First-principles data

PW91 gives LaCuOS (space group P4/nmm) (+1.5% biaxial strain in the (110) plane, other dimensions held) a hole mass (harmonic mean over directions) of 0.871 m_e.
Stillinger-Weber (force field) predicts that the cadmium mercury zinc sulfide CdHgZn2S4 (space group #156) has a volume of 22.2 Å³ per atom.
PBE gives SnPbSi4Ge6 (space group #6) a calculated band gap of 0.00 eV.
PBE+D3(BJ) predicts that the niobium tungsten molybdenum sulfide NbW2MoS8 (space group #156) (biaxially strained by +0.8% in the (0001) plane) has a strain normal to the (0001) plane of -0.231 %.